{"formula": "ordered In0.5Al0.25Ga0.25Se", "case": "two-dimensional structure", "xc": "hybrid DFT (HSE06)", "E_vac − E_CBM [eV]": 3.51}
{"formula": "GaP", "case": "(110) film, about 8 Å thick, with As for the outermost P", "xc": "DFT (LDA)", "E_vac − E_CBM [eV]": 4.30}
{"formula": "ordered Mg0.5Zn0.5Te", "sg": "P3m1", "case": "(11-20) surface, t_film = 4.5 Å", "xc": "HSE06@PBE", "E_vac − E_CBM [eV]": 2.82}
{"formula": "ordered Sc0.5Al0.5N", "sg": "P-6m2", "case": "(11-20) surface, t_film = 5.2 Å", "xc": "DFT-PBE", "E_vac − E_CBM [eV]": 2.54}
{"formula": "rock-salt LaAs", "sg": "Fm-3m", "case": "(001) surface, 6.2 Å film", "xc": "DFT-PBE", "E_vac − E_CBM [eV]": 3.56}
{"formula": "ZrSnS2Se2", "case": "two-dimensional structure", "xc": "DFT (r2SCAN)", "E_vac − E_CBM [eV]": 6.14}
{"formula": "tin selenide SnSe", "case": "(001)-cut slab, approximately 12 Å thick", "xc": "r2SCAN+rVV10", "E_vac − E_CBM [eV]": 3.65}
{"formula": "gallium aluminum sulfide GaAlS3", "sg": "C2/m", "case": "(100) surface, t_film = 7.6 Å", "xc": "revPBE", "E_vac − E_CBM [eV]": 5.22}
{"formula": "brucite MgH2O2", "sg": "P-3m1", "case": "sheet, 3 layers", "xc": "r2SCAN+D3(BJ)", "E_vac − E_CBM [eV]": 0.56}
{"formula": "In3GaSe3Te", "case": "sheet", "xc": "hybrid DFT (HSE06)", "remark": "doubtful", "E_vac − E_CBM [eV]": 3.76}
{"formula": "ordered HfS0.5Se1.5", "sg": "Pm", "case": "two-dimensional structure, 1 ML", "xc": "r2SCAN+D3(BJ)", "E_vac − E_CBM [eV]": 4.97}
{"formula": "ordered Hg0.8Zn0.2Te", "sg": "I-4m2", "case": "(100) surface, t_film = 4.6 Å", "xc": "DFT (LDA)", "E_vac − E_CBM [eV]": 3.80}
{"formula": "aluminum chloride AlCl3", "sg": "C2/m", "case": "two-dimensional structure, 2 layers thick", "xc": "r2SCAN+D3(BJ)", "E_vac − E_CBM [eV]": 2.12}
{"formula": "Au2O3", "sg": "Fdd2", "case": "(010) surface, 9.7 Å film", "xc": "DFT-PBE", "E_vac − E_CBM [eV]": 6.33}
{"formula": "Bi3SbS6", "case": "sheet", "xc": "HSE06@PBE", "remark": "doubtful", "E_vac − E_CBM [eV]": 4.12}
{"formula": "open-framework Si (Si24)", "case": "(001) surface, 12.8 Å thick hydrogen-passivated film", "xc": "HSE06@PBE", "E_vac − E_CBM [eV]": 3.62}
{"formula": "GeSiO4", "sg": "P-421m", "case": "(001) surface, 11.2 Å film", "xc": "DFT (r2SCAN)", "E_vac − E_CBM [eV]": 5.26}
{"formula": "ordered Mg0.5Hg0.5S", "sg": "R3m", "case": "(11-20) surface, t_film = 6.2 Å", "xc": "DFT-PBE", "E_vac − E_CBM [eV]": 4.13}
{"formula": "ordered Zr0.5Ti0.5S2", "sg": "P2_1/m", "case": "(010) surface, t_film = 3.7 Å", "xc": "hybrid DFT (HSE06)", "E_vac − E_CBM [eV]": 4.60}
{"formula": "cubic InP", "sg": "F-43m", "case": "(110) surface, t_film = 4.2 Å", "xc": "DFT (LDA)", "E_vac − E_CBM [eV]": 3.70, "expt.": "electron affinity = 4.38 eV (single crystal, (110) face, photoelectric threshold minus gap)"}
{"formula": "Ga2SeS", "sg": "P-3m1", "case": "sheet, 3 layers", "xc": "vdW-DF2", "remark": "doubtful", "E_vac − E_CBM [eV]": 4.33}
{"formula": "ordered W0.5Mo0.5N", "sg": "P3m1", "case": "(11-20) surface, t_film = 5.8 Å", "xc": "DFT-PBEsol", "E_vac − E_CBM [eV]": 4.15}
{"formula": "PbHgTe2", "sg": "R3m", "case": "sheet, 1 layer", "xc": "HSE06@PBE", "remark": "doubtful", "E_vac − E_CBM [eV]": 4.49}
{"formula": "ordered PdTe0.5Se1.5", "sg": "P2_1", "case": "two-dimensional structure, 2 layers thick", "xc": "PBE+rVV10L", "remark": "doubtful", "E_vac − E_CBM [eV]": 4.25}